Relaxed structures from a DFT study of interstitial Be at the threading mixed (a+c) dislocation in AlN (P63mc)

They can include metastable forms and reference structures, such as a clean host or a free molecule. Learned potentials proposed many of the starting structures, and made any amorphous part.

The host after the guest has left (336 Al and 336 N atoms), relaxed in r2SCAN:
672
Lattice="18.421 -18.8895 1.8583 18.7425 18.8895 -2.6399 0 0 9.9566" pbc="T T T"
N 14.951 14.661 -1.744
N 16.628 11.825 -1.565
N 19.78 11.743 -1.47
N 22.867 11.667 -1.547
Al 27.521 7.215 -1.304
N 21.503 14.402 -1.307
N 18.348 14.505 -1.322
Al 25.94 9.846 -1.222
Al 13.481 9.954 -1.246
Al 15.113 7.218 -1.051
Al 15.012 12.816 -1.139
Al 26.122 4.542 -0.97
Al 24.458 7.197 -1.037
Al 22.868 9.879 -0.993
Al 16.619 9.981 -1.021
Al 24.44 12.522 -1.009
N 20.37 17.14 -1.004
N 17.287 17.29 -0.979
Al 31.021 2.044 -0.875
Al 18.257 7.243 -0.917
Al 21.374 7.217 -0.911
Al 19.764 9.931 -0.928
Al 18.231 12.668 -0.874
Al 27.92 1.915 -0.774
Al 16.844 4.528 -0.819
Al 19.972 4.533 -0.775
Al 23.063 4.52 -0.821
Al 21.369 12.591 -0.849
Al 34.506 1.129 -0.684
Al 24.856 1.836 -0.651
Al 16.825 15.487 -0.702
Al 18.686 1.832 -0.581
Al 21.775 1.827 -0.595
Al 20.006 15.327 -0.624
Al 29.654 -0.672 -0.482
Al 23.584 -0.88 -0.383
Al 26.648 -0.839 -0.389
Al 18.903 18.071 -0.296
Al 9.431 0.459 -0.076
N 31.969 4.758 -0.062
Al 28.547 -3.503 -0.012
Al 6.54 0.78 0.05
N 7.097 4.413 -0.022
Al 3.48 0.879 0.056
Al 13.167 -3.673 0.268
N 8.837 7.087 0.274
Al 30.295 -6.142 0.396
Al 5.436 3.54 0.388
N 10.402 9.899 0.389
N 10.373 4.263 0.457
Al 8.622 3.431 0.591
N 29.092 4.612 0.558
N 11.969 7.109 0.605
N 27.478 7.23 0.578
N 8.698 -4.67 0.662
Al 7.199 6.203 0.689
N 25.907 9.87 0.664
N 13.516 9.958 0.671
N 7.159 -7.284 0.826
Al 11.759 -6.366 0.766
N 15.128 12.785 0.801
N 13.684 4.409 0.939
N 26.112 4.535 0.914
N 15.129 7.201 0.863
N 24.443 7.199 0.852
N 22.854 9.89 0.9
N 16.648 9.963 0.886
N 24.403 12.558 0.879
Al 10.255 -3.884 1.034
N 32.737 -1.084 1.047
N 31.159 2.016 1.024
Al 10.368 6.118 1.009
N 18.272 7.228 0.987
N 21.379 7.21 0.986
N 19.772 9.928 0.973
N 21.358 12.61 1.048
N 18.266 12.666 1.029
Al 10.258 -9.019 1.059
N 27.951 1.91 1.116
Al 30.665 3.84 1.108
N 16.864 4.503 1.09
N 19.99 4.516 1.127
N 23.074 4.507 1.074
Al 29.052 6.386 1.06
Al 11.942 8.971 1.124
Al 27.478 8.998 1.12
Al 8.729 -6.418 1.243
N 5.791 -4.574 1.172
N 34.466 1.295 1.227
N 24.883 1.815 1.247
Al 13.528 11.813 1.211
N 16.902 15.445 1.207
N 12.499 1.608 1.322
N 15.608 1.767 1.309
N 18.709 1.81 1.322
N 21.801 1.808 1.305
N 20 15.353 1.276
N 29.643 -0.612 1.381
Al 13.564 6.261 1.376
Al 26.011 6.328 1.385
Al 15.074 9.038 1.385
Al 24.409 8.98 1.405
N 7.778 -1.97 1.502
N 20.529 -0.897 1.536
N 23.615 -0.9 1.518
N 26.685 -0.856 1.508
Al 12.168 3.44 1.525
Al 27.692 3.711 1.491
Al 18.208 9.041 1.533
Al 21.323 9.004 1.545
Al 22.89 11.66 1.538
Al 16.66 11.779 1.479
N 4.707 -1.828 1.594
N 11.305 -1.335 1.639
N 14.345 -0.99 1.645
N 17.438 -0.907 1.577
Al 16.72 6.328 1.564
Al 19.844 6.327 1.622
Al 22.942 6.309 1.566
Al 19.798 11.716 1.605
Al 15.285 14.544 1.594
N 18.888 18.108 1.598
N 22.335 -14.375 1.721
Al 7.357 -3.75 1.74
N 22.34 -3.609 1.732
Al 34.32 -0.563 1.674
Al 15.331 3.59 1.701
Al 24.647 3.627 1.677
Al 18.411 14.438 1.742
N 19.238 -14.297 1.773
N 19.242 -3.596 1.769
N 25.469 -3.599 1.773
N 9.406 0.489 1.786
Al 29.569 1.251 1.849
Al 18.463 3.626 1.767
Al 21.567 3.62 1.76
Al 21.511 14.373 1.771
Al 18.817 -17.939 1.939
N 20.953 -11.663 1.902
N 24.086 -11.735 1.928
N 22.554 -9.009 1.941
N 20.94 -6.298 1.889
N 24.058 -6.321 1.898
N 16.169 -3.618 1.891
N 28.674 -3.496 1.907
N 6.549 0.82 1.939
Al 23.381 0.918 1.947
Al 26.481 0.976 1.891
N 16.225 -14.176 1.999
N 17.879 -11.589 2.046
N 19.446 -8.96 1.998
N 25.69 -9.038 2.029
N 17.846 -6.282 1.999
N 27.2 -6.281 2.03
Al 4.355 -3.637 1.968
Al 31.288 -0.975 2.012
Al 14.127 0.842 2.009
N 3.497 0.915 1.955
Al 17.202 0.911 1.991
Al 20.289 0.918 1.977
Al 32.924 2.135 2.041
N 13.145 -3.751 2.133
Al 20.364 17.099 2.076
Al 17.323 17.196 2.085
Al 20.751 -15.279 2.235
N 16.36 -8.942 2.205
N 14.777 -6.322 2.239
Al 19.019 -1.784 2.218
Al 22.105 -1.792 2.184
Al 25.198 -1.773 2.187
Al 28.292 -1.667 2.183
Al 11.167 0.524 2.174
N 30.401 -6.103 2.332
Al 15.944 -1.808 2.298
Al 9.468 -1.475 2.336
Al 6.328 -1.016 2.276
Al 3.229 -0.909 2.321
N 5.456 3.575 2.295
Al 17.717 -15.202 2.368
Al 22.486 -12.608 2.439
N 14.81 -11.555 2.389
Al 20.811 -4.49 2.386
Al 23.925 -4.5 2.384
Al 12.889 -1.96 2.412
Al 19.407 -12.545 2.506
Al 20.993 -9.881 2.539
Al 24.104 -9.931 2.549
N 13.273 -8.952 2.543
Al 22.502 -7.202 2.496
Al 17.739 -4.48 2.48
Al 27.107 -4.438 2.48
N 8.639 3.436 2.483
Al 19.409 -7.17 2.556
Al 25.634 -7.208 2.565
N 11.71 -6.335 2.644
Al 8.183 1.595 2.644
N 7.22 6.216 2.596
Al 27.244 -9.959 2.707
Al 17.924 -9.827 2.685
Al 16.35 -7.165 2.749
Al 14.713 -4.53 2.691
Al 5.102 1.748 2.653
Al 2.021 1.83 2.665
Al 16.387 -12.43 2.769
N 11.743 -11.576 2.818
Al 28.792 -7.129 2.759
N 10.134 -3.662 2.802
N 8.833 8.904 2.762
N 10.207 -8.991 2.939
N 30.533 3.826 2.894
N 10.419 6.112 2.931
N 28.981 6.366 2.945
Al 14.825 -14.763 2.951
Al 14.858 -9.799 2.984
Al 30.485 -4.271 2.978
Al 7.1 4.37 3.041
N 11.969 8.94 3.041
N 27.427 8.977 3.008
Al 13.294 -7.184 3.079
N 8.679 -6.364 3.122
Al 11.694 -4.544 3.143
Al 32.03 4.742 3.143
N 13.547 11.76 3.13
Al 13.32 -12.396 3.226
N 13.592 6.236 3.287
N 25.954 6.3 3.277
Al 8.804 7.066 3.333
N 15.099 9.01 3.297
N 24.372 8.963 3.297
Al 11.79 -9.828 3.379
N 32.165 -3.248 3.405
N 12.145 3.448 3.416
N 27.592 3.663 3.374
N 18.222 9.014 3.439
N 21.309 8.992 3.443
Al 10.358 9.858 3.448
N 16.712 11.721 3.391
N 22.877 11.663 3.43
Al 10.254 -7.24 3.51
N 34.321 -0.627 3.537
Al 10.414 4.284 3.539
N 16.721 6.304 3.47
N 19.827 6.302 3.524
N 22.903 6.283 3.464
N 19.812 11.716 3.506
N 15.384 14.414 3.504
N 7.267 -3.665 3.607
N 15.31 3.566 3.607
N 24.584 3.587 3.573
N 18.455 14.448 3.647
N 31.368 -0.448 3.73
N 29.451 1.18 3.73
N 18.432 3.597 3.671
N 21.523 3.587 3.661
Al 29.143 4.621 3.7
Al 11.95 7.108 3.665
Al 27.504 7.232 3.68
Al 13.496 9.919 3.733
N 21.532 14.394 3.669
N 18.824 -17.874 3.844
Al 8.819 -4.623 3.777
N 23.331 0.878 3.848
N 26.419 0.925 3.793
Al 25.935 9.854 3.758
Al 7.207 -7.262 3.921
N 4.307 -3.593 3.86
N 14.101 0.806 3.905
N 17.167 0.876 3.89
N 20.247 0.884 3.878
N 33.001 2.084 3.933
Al 15.117 7.202 3.93
Al 24.45 7.202 3.944
Al 15.145 12.607 3.909
N 11.148 0.554 4.05
Al 13.66 4.451 4
Al 26.106 4.558 4.01
Al 16.655 9.922 3.962
Al 22.87 9.878 3.985
Al 24.443 12.525 3.97
N 20.382 17.124 3.979
N 17.324 17.198 3.98
N 20.76 -15.243 4.136
N 18.978 -1.819 4.116
N 22.068 -1.826 4.086
N 25.172 -1.814 4.089
N 28.29 -1.742 4.087
Al 32.765 -1.509 4.099
Al 18.266 7.224 4.063
Al 21.375 7.211 4.068
Al 19.776 9.913 4.051
Al 18.272 12.627 4.101
Al 21.382 12.585 4.128
N 15.903 -1.848 4.194
N 9.411 -1.369 4.236
N 6.276 -0.96 4.178
N 3.189 -0.861 4.22
Al 31.288 1.4 4.246
Al 27.902 1.976 4.235
Al 16.844 4.522 4.16
Al 19.973 4.528 4.204
Al 23.059 4.52 4.158
N 17.694 -15.13 4.259
N 22.49 -12.585 4.34
Al 5.811 -4.596 4.266
N 20.775 -4.514 4.285
N 23.894 -4.525 4.289
N 12.871 -2.016 4.291
Al 34.486 1.065 4.341
Al 24.855 1.839 4.325
Al 16.938 15.374 4.267
N 19.391 -12.519 4.4
N 20.979 -9.875 4.437
N 22.484 -7.213 4.398
N 17.693 -4.511 4.373
N 27.06 -4.488 4.39
Al 12.5 1.676 4.393
Al 15.592 1.8 4.383
Al 18.687 1.83 4.398
Al 21.777 1.825 4.383
Al 20.039 15.307 4.358
N 24.104 -9.93 4.454
N 19.377 -7.183 4.451
N 25.626 -7.23 4.475
Al 29.668 -0.587 4.492
N 8.132 1.66 4.534
Al 17.364 -16.927 4.609
N 17.889 -9.831 4.576
N 16.302 -7.182 4.636
N 14.65 -4.569 4.575
Al 7.728 -2.041 4.601
Al 20.509 -0.877 4.613
Al 23.596 -0.88 4.595
Al 26.683 -0.831 4.575
N 5.065 1.796 4.552
N 1.987 1.872 4.564
N 14.705 -14.965 4.707
N 16.335 -12.452 4.655
N 28.78 -7.208 4.666
Al 4.684 -1.862 4.672
Al 11.274 -1.214 4.732
Al 14.331 -0.945 4.721
Al 17.422 -0.88 4.654
Al 18.895 18.038 4.687
Al 22.358 -14.406 4.797
Al 19.228 -3.576 4.848
Al 22.316 -3.592 4.805
Al 25.43 -3.584 4.834
Al 19.284 -14.326 4.86
N 14.815 -9.811 4.867
N 30.261 -4.43 4.856
Al 9.432 0.459 4.901
Al 20.968 -11.674 4.984
Al 24.08 -11.75 4.998
Al 22.547 -9.007 5.016
N 13.235 -7.215 4.963
Al 20.931 -6.286 4.968
Al 24.035 -6.31 4.971
N 11.608 -4.624 5.012
Al 16.167 -3.589 4.977
Al 28.578 -3.526 4.993
Al 6.543 0.779 5.028
Al 3.489 0.879 5.036
N 7.094 4.407 4.955
N 31.984 4.715 5.001
N 13.284 -12.419 5.1
Al 19.455 -8.957 5.084
Al 25.665 -9.046 5.095
Al 17.851 -6.265 5.084
Al 27.163 -6.289 5.092
Al 33.47 3.691 5.073
Al 16.3 -14.226 5.187
Al 17.91 -11.606 5.15
Al 13.167 -3.672 5.246
N 8.828 7.068 5.25
N 11.743 -9.855 5.26
Al 16.386 -8.933 5.298
Al 14.796 -6.297 5.335
N 10.196 -7.271 5.391
Al 30.301 -6.275 5.37
Al 5.434 3.538 5.367
N 10.372 4.254 5.434
N 10.371 9.838 5.364
Al 14.86 -11.56 5.486
Al 32.113 -3.645 5.487
Al 13.314 -8.957 5.64
N 8.702 -4.663 5.64
Al 8.62 3.427 5.569
N 29.123 4.548 5.587
N 11.965 7.088 5.582
N 27.491 7.208 5.564
N 13.507 9.907 5.649
N 25.912 9.863 5.645
Al 11.757 -6.361 5.744
Al 7.192 6.193 5.667
N 7.16 -7.278 5.805
N 15.131 7.187 5.844
N 24.45 7.192 5.834
N 15.11 12.62 5.802
Al 11.797 -11.594 5.929
N 32.748 -1.7 5.925
N 13.684 4.402 5.918
N 26.125 4.513 5.899
N 16.657 9.932 5.875
N 22.857 9.887 5.88
N 24.403 12.556 5.859
Al 10.251 -9.009 6.04
Al 10.257 -3.875 6.017
N 31.171 1.818 6.046
Al 30.685 3.658 6.02
Al 10.363 6.105 5.987
Al 29.071 6.348 6.03
N 18.277 7.219 5.97
N 21.382 7.207 5.966
N 19.774 9.923 5.955
N 18.251 12.647 6.01
N 21.354 12.609 6.027
N 5.799 -4.572 6.149
N 27.977 1.839 6.136
N 16.865 4.498 6.069
N 19.992 4.513 6.107
N 23.078 4.503 6.054
Al 11.928 8.941 6.104
Al 27.484 8.984 6.098
Al 8.729 -6.411 6.222
N 34.465 1.063 6.219
N 24.886 1.806 6.226
Al 13.466 11.745 6.204
N 16.861 15.397 6.159
N 12.499 1.605 6.301
N 15.608 1.764 6.287
N 18.709 1.809 6.3
N 21.802 1.806 6.284
Al 15.206 14.455 6.307
N 19.979 15.342 6.264
N 29.764 -0.827 6.379
Al 13.562 6.252 6.356
Al 26.019 6.312 6.365
Al 15.071 9.021 6.367
Al 24.412 8.975 6.384
N 17.341 -16.92 6.501
N 7.779 -1.968 6.482
N 20.528 -0.898 6.514
N 23.616 -0.904 6.495
N 26.699 -0.883 6.476
Al 12.166 3.436 6.504
Al 27.698 3.658 6.479
Al 16.722 6.322 6.544
Al 22.945 6.306 6.546
Al 18.212 9.031 6.519
Al 21.325 9.003 6.525
Al 16.655 11.743 6.488
Al 22.888 11.659 6.517
N 4.713 -1.828 6.574
N 11.302 -1.339 6.617
N 14.343 -0.993 6.624
N 17.437 -0.909 6.555
Al 34.253 -0.794 6.604
Al 19.848 6.323 6.603
Al 19.792 11.715 6.584
N 18.849 18.092 6.584
N 22.334 -14.377 6.699
Al 7.361 -3.747 6.719
N 19.238 -3.598 6.747
N 22.33 -3.611 6.709
N 25.439 -3.613 6.743
Al 15.331 3.587 6.68
Al 18.464 3.624 6.746
Al 21.569 3.617 6.739
Al 24.649 3.619 6.657
Al 18.372 14.432 6.723
N 19.234 -14.301 6.752
N 9.407 0.491 6.764
Al 29.605 1.033 6.793
Al 21.5 14.372 6.752
Al 18.836 -17.941 6.927
N 20.945 -11.667 6.882
N 24.081 -11.741 6.905
N 22.547 -9.014 6.919
N 20.934 -6.302 6.868
N 24.045 -6.327 6.876
Al 4.366 -3.637 6.947
N 16.168 -3.62 6.869
N 28.558 -3.563 6.89
N 6.551 0.821 6.918
N 3.501 0.912 6.935
Al 23.38 0.915 6.926
Al 26.474 0.946 6.868
N 16.196 -14.23 7.045
N 17.856 -11.611 7.037
N 25.679 -9.054 7.005
N 19.437 -8.968 6.979
N 17.843 -6.284 6.978
N 27.173 -6.315 7.005
Al 14.127 0.84 6.988
Al 17.201 0.91 6.969
Al 20.289 0.917 6.956
Al 32.892 1.855 6.951
N 33.436 3.657 7.014
N 13.143 -3.754 7.112
Al 31.294 -1.725 7.05
Al 20.342 17.1 7.051
Al 17.256 17.176 7.068
Al 20.75 -15.28 7.214
N 16.356 -8.947 7.185
N 14.776 -6.325 7.218
Al 19.018 -1.786 7.196
Al 22.102 -1.794 7.162
Al 25.193 -1.785 7.162
Al 28.272 -1.723 7.18
Al 11.167 0.523 7.153
N 30.296 -6.341 7.261
Al 15.943 -1.809 7.277
Al 9.464 -1.467 7.315
Al 6.328 -1.014 7.255
Al 3.23 -0.912 7.3
N 5.455 3.576 7.274
Al 17.715 -15.224 7.36
Al 22.481 -12.611 7.418
N 14.803 -11.565 7.365
Al 20.803 -4.492 7.365
Al 23.902 -4.506 7.363
N 31.818 -3.716 7.431
Al 12.887 -1.963 7.391
Al 19.395 -12.553 7.488
Al 20.987 -9.886 7.519
Al 24.094 -9.94 7.527
N 13.275 -8.959 7.523
Al 19.403 -7.176 7.535
Al 22.493 -7.208 7.475
Al 25.61 -7.229 7.542
Al 17.736 -4.482 7.459
Al 27.016 -4.479 7.468
N 8.638 3.437 7.461
N 11.711 -6.34 7.623
Al 30.123 -4.517 7.629
Al 8.184 1.597 7.623
Al 5.102 1.748 7.632
Al 2.017 1.82 7.642
N 7.219 6.218 7.576
Al 27.222 -9.991 7.69
Al 17.912 -9.845 7.666
Al 16.347 -7.171 7.728
Al 14.712 -4.533 7.67
Al 16.344 -12.493 7.754
N 11.758 -11.6 7.807
Al 28.726 -7.228 7.759
N 10.133 -3.667 7.787
N 10.213 -9.002 7.92
N 30.58 3.629 7.94
N 10.418 6.114 7.91
N 29.012 6.326 7.912
Al 14.856 -9.815 7.962
Al 7.101 4.372 8.02
Al 32.092 4.657 8.032
N 11.962 8.945 8.021
N 27.437 8.962 7.984
Al 13.294 -7.191 8.057
N 8.68 -6.369 8.101
Al 11.693 -4.55 8.123
N 13.479 11.791 8.118
Al 13.338 -12.452 8.207
N 13.59 6.241 8.266
N 25.968 6.286 8.254
Al 8.805 7.071 8.315
N 15.083 9.033 8.276
N 24.374 8.96 8.275
Al 11.796 -9.847 8.355
N 12.145 3.449 8.395
N 27.615 3.619 8.352
N 16.717 6.313 8.449
N 22.905 6.284 8.442
N 18.198 9.048 8.423
N 21.3 9.002 8.423
Al 10.363 9.879 8.436
Al 10.255 -7.248 8.488
N 34.301 -0.646 8.481
Al 10.416 4.288 8.52
N 19.821 6.312 8.504
N 7.265 -3.666 8.586
N 15.31 3.568 8.586
N 18.432 3.601 8.649
N 21.524 3.589 8.639
N 24.591 3.583 8.551
Al 11.949 7.117 8.644
N 29.511 1.032 8.673
N 32.691 1.359 8.718
Al 29.154 4.598 8.657
N 18.837 -17.911 8.827
Al 8.816 -4.628 8.756
N 4.3 -3.595 8.841
N 23.329 0.878 8.827
N 26.413 0.904 8.767
Al 7.208 -7.267 8.9
N 31.193 -1.532 8.861
N 14.101 0.806 8.883
N 17.167 0.877 8.868
N 20.246 0.884 8.856
N 11.148 0.554 9.028
Al 13.661 4.455 8.978
N 20.759 -15.251 9.114
N 18.975 -1.82 9.094
N 22.059 -1.827 9.063
N 25.147 -1.821 9.064
N 28.214 -1.752 9.075
N 17.7 -15.196 9.238
Al 5.807 -4.597 9.245
N 15.902 -1.848 9.172
N 9.408 -1.367 9.214
N 6.27 -0.96 9.157
N 3.176 -0.864 9.198
N 22.488 -12.588 9.318
N 20.77 -4.517 9.264
N 23.883 -4.529 9.269
N 12.87 -2.016 9.269
Al 32.637 -0.521 9.293
N 19.385 -12.538 9.38
N 20.974 -9.881 9.416
N 24.102 -9.932 9.434
N 19.373 -7.189 9.43
N 22.479 -7.217 9.378
N 17.691 -4.514 9.352
N 27.024 -4.495 9.379
Al 31.709 -3.307 9.443
Al 12.499 1.677 9.371
Al 15.592 1.801 9.361
N 25.619 -7.235 9.454
N 8.13 1.661 9.514
N 5.06 1.796 9.531
N 1.975 1.87 9.542
Al 17.338 -17.008 9.551
N 16.316 -12.502 9.633
N 27.253 -9.981 9.606
N 17.882 -9.848 9.556
N 16.3 -7.19 9.616
N 14.649 -4.571 9.554
N 30.159 -4.391 9.554
Al 7.725 -2.041 9.579
Al 4.676 -1.862 9.65
Al 17.421 -0.88 9.632
Al 20.504 -0.877 9.592
N 28.773 -7.185 9.678
Al 11.273 -1.214 9.711
Al 14.331 -0.945 9.7
Al 22.355 -14.409 9.775
Al 19.271 -14.348 9.836
N 14.813 -9.834 9.848
Al 19.225 -3.578 9.827
Al 22.31 -3.593 9.786
Al 25.413 -3.582 9.825
N 13.237 -7.222 9.942
Al 20.927 -6.289 9.946
Al 24.078 -11.751 9.977
Al 20.962 -11.682 9.961
Al 22.544 -9.011 9.995
Al 24.03 -6.312 9.951
N 11.61 -4.63 9.992
Al 16.166 -3.59 9.955
Al 16.242 -14.315 10.063
N 13.294 -12.481 10.082
Al 17.893 -11.633 10.113
Al 19.449 -8.966 10.06
Al 25.664 -9.045 10.077
Al 17.848 -6.27 10.062
Al 27.149 -6.283 10.081
N 11.752 -9.875 10.237
Al 16.382 -8.944 10.274
Al 14.795 -6.3 10.313
N 10.198 -7.28 10.369
Al 14.86 -11.589 10.46
Al 13.316 -8.965 10.616
Al 11.813 -11.615 10.898
N 17.328 -16.895 11.449
